First-principles data

(001)Si/SiO<sub>2</sub> structure, Si atom (bonded to 3 O at 1.60 to 1.62 Å and 1 Cl at 2.03 Å; bonded to the added Cl; 3.2 Å into the amorphous SiO2 from the interface) at a Si dangling bond (backed by three O) with added Cl (charge 0; 2.9 Å into the amorphous SiO2 from the interface) in a stack; PBEsol ΔSCF on HSE06 geometries (remark: atoms' shifts narrowly missed their lab check; one small model of the interface; the frozen core made Si's shifts 12% too large in test molecules; includes this model's interface dipole); core-level Si 2p binding-energy shift (relative to the mean line inside the Si without the defect) 3.87 eV; initial-state part of the Si 2p shift (relative to the mean line inside the Si without the defect) 1.86 eV; final-state (screening) part of the Si 2p shift (relative to the mean line inside the Si without the defect) 2.01 eV